First-principles data

Sn3P4 (R-3m), (11-20) surface, 4.1 Å film by r²SCAN → average nearest-neighbor distance 2.343 Å, film thickness (nucleus to nucleus) 2.772 Å, smallest interatomic separation 2.169 Å
Ir3Sn7 (Im-3m), Fe_Ir defect, site fraction 1/12 by r²SCAN+rVV10 → N(E) within ~0.4 eV of E_F 0.220 states/eV per atom
Sr4SbBr5 (C2/m), neutral Sb_Br defect (site 2 of 3), supercell of 30 atoms by GGA-PBEsol → calculated largest energy gap near the Fermi level 0.915 eV, calculated HOMO-LUMO gap 0.915 eV
TiNi6Zn (P4/mmm) by r²SCAN → unit-cell parameter a 5.038 Å, c lattice constant 3.528 Å